| Formula | Case | Method | Remark | Result |
|---|---|---|---|---|
| M-phase (P21/c) Hf0.5Zr0.5O2 (111) film with 5 layers of metal ions and vacuum on both sides | alternating Hf and Zr planes, 3 H2O adsorbed per 49 Å² cell on each surface | r2SCAN+rVV10 | not checked against measurements; sensitive to the arrangement of H | spacing between cation layers 1 and 2 (counted from the face with the higher vacuum level) 2.833 Å; spacing between cation layers 2 and 3 (counted from the face with the higher vacuum level) 2.829 Å; spacing between cation layers 3 and 4 (counted from the face with the higher vacuum level) 2.828 Å; spacing between cation layers 4 and 5 (counted from the face with the higher vacuum level) 2.836 Å |
| an O vacancy with added 2 H near the interface of amorphous Al2O3 on amorphous InGa3Zn2O8 | 0.3 Å into the amorphous InGa3Zn2O8 from interface 1 | HSE06 hybrid DFT | one site in one model; one charge is only metastable; the glass itself may hold the carrier; this method missed its lab check | transition level above valence band of amorphous InGa3Zn2O8 (+2/0) 3.37 eV |
| zinc-blende Ge0.5Si0.5 | Sn-on-Si substitution (SnSi) | DD-RSH-CAM | - | only stable charge 0.00 e |
| gas-phase reaction [GaEt]2 → 2 GaEt | - | CCSD(T)//PBE0-D3(BJ) | - | dissociation enthalpy at 298 K 44.4 kJ/mol |
| clean Ru(0001) | C atom (in CHO2; bonded to 2 O, and to Ru of the surface) of reacted HCOOH (split into CHO2 (on Ru) and H (on Ru)), adsorbate coverage of 0.99 per nm² | RPBE ΔSCF on r2SCAN+rVV10 geometries | not checked against measurements; other products may be lower | core-level C 1s binding-energy shift (relative to C bonded to H and 2 O in gaseous HCOOH, after adding the adsorbate-free surface's work function) -4.00 eV |
| inward diffusion of H at the Ni-terminated δ-Ni2Si(100) surface | axes b < a < c, 1.9 H atoms/nm², from its most stable site on the surface to that up to 2.15 Å deep | BEEF-vdW on rescaled rev-vdW-DF2 geometries | not checked against measurements | overall barrier (without zero-point energy) 1.06 eV |
| non-crystalline InGaZnO4 carrying 6.9 OH per nm² of surface | surface Ga atom (bonded to 4 O, and to O of the adsorbate; 2.3 Å below the adsorbate-free surface's top heavy atom) beside intact adsorbed iPrOH, adsorbate coverage of 0.86 per nm² | HSE06 ΔSCF on r2SCAN+rVV10 geometries | its lab check passed, but had no case like this; one small patch, and a learned potential made the glass; the surface is metastable, as it has a lower form; its calibration, in a metal, may not carry over | core-level Ga 2p3/2 binding energy (from the vacuum level of the adsorbate-free surface, calibrated to one measured line) 1122.41 eV |
| the gas-phase reaction Zn(C2H5)F → Zn(C2H5) + F | - | rev-vdW-DF2//PBE0-D3(BJ) | not checked against measurements | reaction enthalpy at 298 K 541.5 kJ/mol |
| intermediate of the gas-phase silylation Rh(cod)Cp + SiH4 → Rh(SiH3)(cod) + CpH | singlet, whose only reacting bonds are the old Rh-C and the new Rh-Si; cod: 1,5-cyclooctadiene | ωB97X-D3(BJ) | - | H-C distance (bond that the reaction forms) 2.55 Å; H-C Mayer bond order (bond that the reaction forms) 0.00 |
| non-crystalline HfO2 with 6.7 surface OH groups per square nanometer | reaction benzaldehyde → benzaldehyde* (bound by its C and its O), 1.19 nm² surface unit cell, gas-phase pressure of 10 Pa | transition-state theory on ωB97M-V//r2SCAN+rVV10 | r2SCAN+rVV10 missed its lab check on sticking probabilities; one patch of a glass that a learned potential made | Arrhenius activation energy of the reaction from the adsorbed state (250 °C) 0.64 eV; log10 of the rate constant of the reaction from the adsorbed state in s⁻¹ (250 °C) 6.1; log10 of the reverse rate constant in s⁻¹ (250 °C) 11.9; log10 of the forward rate per site in s⁻¹, ignoring the reverse reaction (250 °C) 4.3 |
| zinc-blende indium phosphide | Ta-on-In substitution (TaIn), 1×10^20 uncharged defects per cm³, each with 2 unpaired electrons | PBEsol (partly with r2SCAN force constants) + T-matrix and Boltzmann transport | the same calculation in r2SCAN missed its lab check; leaves out scattering by the defect's spin or reorientation; from a small supercell, whose images affect the defect strongly | mean phonon-defect scattering rate from the mass change alone (0.5 THz) 0.022 ns⁻¹; mean phonon-defect scattering rate from the mass change alone (1 THz) 0.73 ns⁻¹; mean phonon-defect scattering rate from the mass change alone (1.5 THz) 19 ns⁻¹; mean phonon-defect scattering rate from the mass change alone (2 THz) 13 ns⁻¹; mean phonon-defect scattering rate from the mass change alone (3 THz) 1.6 ns⁻¹ |
| Fe-substituted wurtzite GaN (25% cation-site substitution) | fully relaxed, single Ga36Fe12N48 SQS, single domain | r2SCAN meta-GGA | not checked against measurements; the gap is narrow, which makes responses unsure; an electronic state is unsure | elastic constant C11 327 GPa; elastic constant C12 137 GPa; elastic constant C13 111 GPa; elastic constant C33 351 GPa; elastic constant C44 84 GPa |
| CF adsorbed on bare Ir(111) | coverage 0.98 per nm², intact | rev-vdW-DF2 | the same calculation in r2SCAN+rVV10 missed its lab check | adsorption energy (negative if bound) -5.33 eV |
| Y-substituted wurtzite GaN (50% cation-site substitution) | relaxed lattice parameters and positions (zero stress), one Ga24Y24N48 SQS, no configurational averaging | DFT-LDA | the same calculation in HSE06 missed its lab check | computed band gap (counting any defect levels) 1.9 eV |
| antipolar orthorhombic (Pbca) HfO2 with Ba on 3.12% of the cation sites and compensating vacancies on 1.56% of the O sites | clamped to the polar phase's (111) plane at -2% biaxial strain, in its own lowest orientation, one quasi-random Hf31BaO63 cell | r2SCAN+rVV10 | not checked against measurements | shortest edge of the pseudocubic cell 4.967 Å; middle edge of the pseudocubic cell 5.047 Å; longest edge of the pseudocubic cell 5.205 Å |
| Ta_5 cluster on the clean α-Al2O3(0001) surface | before reaction with the surface | rev-vdW-DF2 | the same calculation in r2SCAN+rVV10 missed its lab check; the flat form isn't level | energy of the heaped or upright form less the flat-lying form -0.26 eV |